Calculated properties

1. Nb2CoRu5B2 in P4/mbm: r²SCAN enthalpy of formation -0.4 eV per atom
2. RbPb2Br5 in I4/mcm: r2SCAN shifted to the HSE06 gap + spin-orbit coupling refractive index extrapolated to infinite wavelength 2.23, ion-clamped dielectric constant 4.97, RI at 589 nm 2.36, birefringence in the long-wavelength limit 0.077, birefringence at 589 nm 0.096, constringence 12
3. ZrBi2 in I4/mcm: r2SCAN+rVV10 electric field gradient Vzz at Zr -4.16 ×10²¹ V/m², EFG asymmetry (Zr) 0.00, absolute value of eQV_zz/h at the zirconium nucleus 17.7 MHz, highest nuclear quadrupole resonance frequency of zirconium 5.31 MHz, electric field gradient Vzz at Bi -48.0 ×10²¹ V/m², EFG asymmetry (Bi) 0.64
4. Fe9Ti7O24 in P1: r2SCAN+U formation energy relative to the convex hull 9 meV atom⁻¹, density ρ 4.81 g/cc
5. La4RhGe in C2/c: r²SCAN mean Bader charge on lanthanum atoms 0.85 e, mean Bader charge on rhodium atoms -1.56 e, mean Bader charge on germanium atoms -1.85 e
6. Ca2Ir2Sn2B in C2/m: r²SCAN ε2 at 3 eV excluding the intraband (Drude) term 10, ε2 at 5 eV excluding the intraband (Drude) term 7.1
7. RbSrFe2Br8 in P1: r2SCAN+U+rVV10 electron effective mass m* 38.00 m_0
8. HoPtF7 in P21/c: HSE (remark: 4f levels left out) calculated band gap 4.6 eV
9. scheelite-type sodium lanthanum tungstate in I-4: r²SCAN electron density-of-states effective mass 2.1 m_0, electron effective density of states (Nc) at 300 K 7.4e+19 cm^-3, energy difference between the first and second conduction bands 0.22 eV, valence-band hole effective mass 3.9 m_0, mh* (DOS) 8.0 m_0, NV (300 K) 5.7e+20 cm^-3
10. C12H8Cu3N14O6 in P-1: r2SCAN+rVV10 electron effective mass m* 21.00 m_0
11. Cu3CrF8 in C2: r2SCAN+U magnetization M 0.0 μB/atom
12. Y2Cu4ZnGe3 in P-4m2: r²SCAN D(EF) 0.30 per eV per atom
13. Ba2CeAg2S5 in C2/m: r2SCAN+rVV10 electron effective mass m* 17.00 m_0
14. BaRhInSn in R3m: r²SCAN mean Bader charge on barium atoms 1.22 e, mean Bader charge on rhodium atoms -1.01 e, mean Bader charge on indium atoms -0.05 e, mean Bader charge on tin atoms -0.16 e
15. LiMoBr6 in C2/m: r2SCAN+U+rVV10 shifted to the HSE06 gap refractive index extrapolated to infinite wavelength 2.84, ion-clamped dielectric constant 8.07, RI at 589 nm 2.22, birefringence in the long-wavelength limit 0.533, birefringence at 589 nm 1.204, direct absorption onset at α = 1 μm⁻¹ 1.19 eV
16. Y2Pd9Sb in P4/mmm, Mössbauer hyperfine parameters of 121Sb: r²SCAN antimony isomer shift referenced to InSb 0.43 mm/s, Sb quadrupole coupling constant -0.30 mm/s, electric field gradient Vzz at Sb 0.69 ×10²¹ V/m², EFG asymmetry (Sb) 0.00
17. Rb3Ce(PO4)2 in P-3m1: r2SCAN+U shifted to the HSE06 gap n⊥c (λ = 589 nm) 1.60, n (E ∥ c, λ = 589 nm) 1.59
18. ScWC2 in R-3m: r²SCAN shear modulus G 197 GPa, Young's modulus 476 GPa, Poisson's ratio 0.21, density ρ 9.46 g/cc, inverse volume compressibility 270 GPa, universal anisotropy factor AU 0.15
19. Y4PNSe2 in P2/m: r²SCAN L* 49, a* coordinate in CIELAB color space 10, CIELAB b* -12, C*ab 15
20. Sr2FeGe2O7 in P21212: HSE largest sphere-integrated Fe moment magnitude 3.33 Bohr magnetons
21. Mg3TaRh4 in Pmmm: r²SCAN Drude plasma energy ħΩ_p 3.85 eV, Fermi-surface rms average of vF 4.97 ×10⁵ m/s, interconnect figure of merit ρλ 17.9 ×10⁻¹⁶ Ω m², ħω_p,min 3.40 eV, maximum plasma frequency 4.13 eV, figure of merit ρλ along the optimal transport axis 15.7 ×10⁻¹⁶ Ω m²
22. Y8Ge3PS4 in R-3m: r²SCAN average volume per atom 23 A^3/atom
23. LaPd2Au10 in Fmmm: r²SCAN La 5d contribution to N(EF) in states per eV per La atom 0.48, La 4f contribution to N(EF) in states per eV per La atom 0.068, Pd 4d contribution to N(EF) in states per eV per Pd atom 0.35, Au 5d contribution to N(EF) in states per eV per Au atom 0.094
24. NbW6Mo5 in Immm: r²SCAN unscreened free-carrier plasma energy ħω_p 6.43 eV, lowest principal unscreened plasma frequency 6.12 eV, lowest-energy plasmon 12.42 eV, total solar absorptance of an opaque surface 36 %, visible transmittance T_vis at a film thickness of 10 nm 17 %, hyperbolic bandwidth 0.00 eV
25. NaFe(AsO4)F in C2/c: r2SCAN+U pressure coefficient of the band gap dE_g/dP 10.0 meV/GPa, calculated volumetric deformation potential of the energy gap -0.82 eV, calculated volume deformation potential of the minimum direct band gap -0.73 eV, relative change in magnetic moment per unit volumetric strain, (dM/M)/(dV/V) 0.02, inverse volume compressibility 81.3 GPa
26. Mg4Pt2AgAu in R-3m: r²SCAN Drude plasma energy ħΩ_p 7.10 eV, Fermi-surface rms average of vF 10.5 ×10⁵ m/s, interconnect figure of merit ρλ 10.5 ×10⁻¹⁶ Ω m², ħω_p,min 6.90 eV, maximum plasma frequency 7.20 eV, figure of merit ρλ along the optimal transport axis 10.2 ×10⁻¹⁶ Ω m²
27. CuAsS2 in Pna21: r2SCAN + spin-orbit coupling valence-band spin splitting 6 meV, spin-splitting coefficient αVB 0.09 eV Å, CB spin splitting 0.00 meV, conduction-band spin-splitting coefficient α 0.07 eV Å
28. (NH4)2MgF4 in P21/c: r2SCAN+rVV10 calculated band gap 7.1 eV
29. MoFeP in Pnma: r²SCAN average Bader volume of Mo 12.9 Å³, average Bader volume of Fe 9.8 Å³, average Bader volume of P 13.2 Å³
30. HfGaSi in Cmcm: r²SCAN 11 component of the elastic stiffness tensor in Voigt notation 225 GPa, 12 component of the elastic stiffness tensor in Voigt notation 70.8 GPa, 13 component of the elastic stiffness tensor in Voigt notation 120 GPa, 22 component of the elastic stiffness tensor in Voigt notation 186 GPa, 23 component of the elastic stiffness tensor in Voigt notation 61.4 GPa, 33 component of the elastic stiffness tensor in Voigt notation 246 GPa
31. BaPd2SbAs in I4/mmm: HSE calculated band gap including spin-orbit coupling 0.00 eV
32. LaAuGa3 in I-4m2: r²SCAN L* 82, a* coordinate in CIELAB color space 1, CIELAB b* 0.00, C*ab 1